Calculated properties

compound	space group	case	method	remark	result
SrCuSF	P4/nmm, tetragonal	under uniaxial strain of -2.4% in the [001] direction	DFT-r2SCAN	-	effective mass of electrons 0.36 m0
GaB4P5	R3m, rhombohedral	-	PET-OMat-S (machine-learned potential)	-	atomic volume 13 Å^3/atom
ordered BaZn3.5Cd0.5	P-4m2, tetragonal	-	DFT-PBEsol	-	atomic volume 22 Å^3/atom
ordered Cd0.625Hg0.375S	P3m1, trigonal	P3m1 configuration, 12% heteroatomic pairs	BEEF-vdW	-	atomic volume 27 Å^3/atom
CaIrAu	Imma, orthorhombic	-	HISS	doubtful: the k-mesh, or the interpolation on it, may be too coarse	density of states N(E) averaged over approximately EF ± 0.2 eV 0.454 states/eV per atom
Cs2NaGaBr6	Fm-3m	-	DFT-PBEsol	-	Hill-averaged Poisson ratio 0.268; longitudinal acoustic velocity (polycrystalline average) 2.764 km s⁻¹; vt (polycrystal) 1.556 km s⁻¹; Debye temperature (elastic) 162.4 K
Ru2MoAl7Co	Cm, monoclinic	-	PET-OMat-S (machine-learned potential)	without LO-TO splitting	highest-frequency Γ mode without LO–TO splitting 383 cm-1
BaAuN	C2/c, monoclinic	-	DFT-PBEsol	-	theoretical bandgap energy 0.0 eV
CrRu4	I4/m, tetragonal	-	MACE-MPA-0 (machine-learned potential)	-	compression modulus 295 GPa
W2Mo2SeTe7	P3m1, trigonal	under uniaxial strain of +1% in the [1-100] direction	r2SCAN+rVV10	-	effective mass of electrons 0.72 m0
BiSbS4	P-1	-	rev-vdW-DF2	-	relative energy vs. Cm ordering 3.763 meV per atom
Tl2FeSe2	Ibam	-	r2SCAN+rVV10	not the ground state	net magnetization 0.8 μ_B/atom
HfSnO4	P4/nmm, tetragonal	-	HLE17	-	effective mass of electrons 0.28 m0
EuAuZn2Ge	I4mm, tetragonal	-	DFT-HSE06	-	E_f -0.5 eV atom⁻¹
cesium hexafluoroosmate(V) (CsOsF6)	R-3m, rhombohedral	+1% strain along the [1-100] axis, no transverse cell relaxation	rVV10	-	theoretical bandgap energy 1.4 eV
Ge2N2O	Cmc2_1, orthorhombic	shear strain of +1.12% between the [100] and [010] directions	DFT-r2SCAN	-	effective mass of electrons 0.32 m0